Calculated properties

crystal & system & method & remark & result \\
\hline
bare GaN(10-10) & ordered monolayer of the carboxylic acid C5H10O2 (R-COOH → RCOO* + H*, R = butyl, H* on a surface anion) & BEEF-vdW on rev-vdW-DF2 geometries & not checked against measurements; a small difference, which magnifies errors & differential reaction energy per molecule from 2.43 to 3.04 molecules/nm² (negative = favorable) -3.3 eV; differential reaction energy per molecule from 3.04 to 4.06 molecules/nm² (negative = favorable) -2.3 eV \\
bare Ag(111) & ordered monolayer of the thiol C6HF5S (R-SH → RS* + ½ H2, R = pentafluorophenyl) & r2SCAN+rVV10 on rev-vdW-DF2 geometries & not checked against measurements; without the metal adatoms that real thiolates bind; a small difference, which magnifies errors & differential reaction energy per molecule from 2.78 to 3.47 molecules/nm² (negative = favorable) -1.4 eV; differential reaction energy per molecule from 3.47 to 3.97 molecules/nm² (negative = favorable) -0.7 eV \\